formula	space group	case	method	remark	result
gas-phase DEA pathway from Se(SiH3)2 to the fragment anion SiH3⁻ and its neutral counterpart Se(SiH3)	-	-	CCSD(T)//ωB97X-D3(BJ)	not checked against measurements	thermochemical threshold at 0 K 1.87 eV
cleavage of the Al–N bond by HCl in water for the Al(OH)2(H2O)-NHAl(OH)2(H2O) cluster model of AlN	-	via initial addition of the incoming ligand to the metal, 1 M etchant as a preformed complex, 3 added explicit waters	DLPNO-CCSD(T)/CBS//B3LYP-D4 plus ωB97M-V/SMD solvation	this method missed its lab check; the change with temperature is unreliable; the metal has fewer neighbors than in many solids, so may react far more easily than its film; the metal may hold too few waters; ωB97M-V's barriers on metals are below measured ones; forms with a further bridge, which can be much lower, were left out	log10 of the Eyring rate constant per bond (s⁻¹) at 80 °C and 1 M preassociated etchant 5.1
β-Si3N4(0001) with 6.0 NH2 and 6.0 NH per nm², after replacing 6.0 NH2 per nm² by Br	-	reaction NH2(surface) + 1/2 Br2(g) → Br(surface) + 1/2 N2(g) + H2(g), 1.50 nm² cell	rev-vdW-DF2//r2SCAN+rVV10	not checked against measurements	mean energy of reaction for building up this coverage from zero 0.12 eV
LaCoGe3	I4mm	r2SCAN structure	r2SCAN with spin–orbit coupling + Boltzmann transport with a constant mean free path	the same calculation in r2SCAN missed its lab check	effective carrier density derived from the magnitude of the averaged Hall coefficient at 295 K 6.42 ×10²² cm⁻³; Hall mobility μH at 295 K per nanometer of mean free path 0.463 cm² V⁻¹ s⁻¹
low-density non-crystalline InGaZnO4 (mass density 5.24 g/cm³)	-	Ga atom (bonded to 4 O; 3.80 Å from the defect) at interstitial H (charge -1; as a hydroxyl; nearest metals Ga at 2.5 Å, In at 2.6 Å, In at 2.8 Å, In at 2.8 Å and In at 3.1 Å)	r2SCAN	such values missed their lab check; a learned potential made the glass; metals trap two of the electrons, and in HSE06 such forms are almost never as stable as charge +1	gallium-71 quadrupolar coupling C_Q -13.5 MHz; quadrupolar asymmetry parameter ηQ 0.85
B-doped wurtzite AlN with B on 4.17% of cation sites	-	(0001)-oriented film at -3% biaxial strain, single Al46B2N48 special quasirandom structure	LDA	not checked against measurements	a-axis lattice constant 2.975 Å; unit-cell parameter c 4.994 Å
hydroxylated monoclinic ZrO2(001), with 7.5 bridging OH per nm²	-	reaction O-H* + SiMe3(NMe2) → O-SiMe3* + HNMe2 (first ligand exchange), 1.07 nm² cell	rev-vdW-DF2//r2SCAN+rVV10	r2SCAN+rVV10 missed its lab check on barriers	ΔE‡ (from the adsorbed state) 0.72 eV; transition-state energy relative to the separated reactants -0.13 eV; reverse barrier height with respect to the products in their adsorbed state 1.18 eV; max(Ej − Ei) over all states i and later states j of the reaction path, including the desorbed state 0.72 eV
YCuSb2	P4/nmm	geometry optimized at the r²SCAN level	LAK + Boltzmann transport with a constant relaxation time	the same calculation in r2SCAN missed its lab check on Hall coefficients for a constant mean free path; the mean Hall coefficient's sign depends on the scattering that is assumed; so anisotropic that a polycrystal's value can lie far from the mean	ordinary RH at 295 K (H ∥ a, low-field limit, negative if electron-like) -4.69 ×10⁻¹⁰ m³/C; weak-field ordinary Hall constant at 295 K for a c-axis field (positive if hole-like) 1.10 ×10⁻¹⁰ m³/C; low-field ordinary Hall constant at 295 K, averaged over field directions (positive if hole-like) -2.76 ×10⁻¹⁰ m³/C
Ru(0001) surface with a 1/4 ML p(2×2) oxygen adlayer in hcp hollow sites	-	Cl atom (in Cl3Hf; bonded to Hf) of the adsorbed product of the step HfCl4 → HfCl3* + Cl*, θ = 0.99 nm⁻²	PBEsol ΔSCF on r2SCAN+rVV10 geometries	not checked against measurements; the product may have lower forms	Cl 2p3/2 binding energy shift relative to Cl bonded to Hf in gas-phase HfCl4 (work function of the adsorbate-free surface added) -2.66 eV
bare Ru(0001) surface versus a methylated amorphous SiO2 surface used to model SiOCH, with 2.8 Si-CH3 and 1.4 OH per nm²	-	initial uptake of bis(ethylcyclopentadienyl)ruthenium after the inhibitor hexafluoroacetylacetone (enol) (100 Pa; a layer with a one-molecule gap in each cell wherever it stays), p_precursor = 10 Pa	transition-state theory on optB88-vdW//r2SCAN+rVV10 (no better than guessing on published processes)	r2SCAN+rVV10 missed its lab check on sticking probabilities; first steps on ideal surfaces, not a film's selectivity; one patch of a glass that a learned potential made; the limits are for a further step that takes 1 s or no time; the slab may have a lower form; this approach missed its lab check on selectivity; uptake on Ru(0001) may be too high; uptake on SiOCH may be too high	lower bound on the uptake rate on Ru(0001) relative to that on SiOCH at 150 °C, as log10 14.4; upper end of the range of log10(rate on Ru(0001) / rate on SiOCH) for uptake at 150 °C 18.1
bare, unpassivated (0001) surface of the α polymorph of Al2O3	-	Si atom (bonded to 4 F, and to O of the surface) of intact adsorbed SiF4, θ = 0.73 nm⁻²	r2SCAN+rVV10	partly dissociated, with a bond stretched by over 18%; a bond of the surface opens	shortest Si–F bond 1.57 Å; longest Si-F bond distance 1.89 Å; adsorbate–substrate bond distance d(Si–O) 1.66 Å; z − z(top heavy atom of the adsorbate-free surface) 1.9 Å
hydroxylated α-cristobalite SiO2(101) (4.9 OH/nm², single silanols)	-	etch step (*O)3Ti(OH) + HF(g) → (*O)3TiF + H2O(g) (HF replacing OH; Ti in place of the reacting Si atom), simulation cell of 1.63 nm²	r2SCAN+rVV10	not checked against measurements; a lower adsorbed state, with the proton already passed, may exist	initial-state adsorption energy Ead (negative for binding) -0.66 eV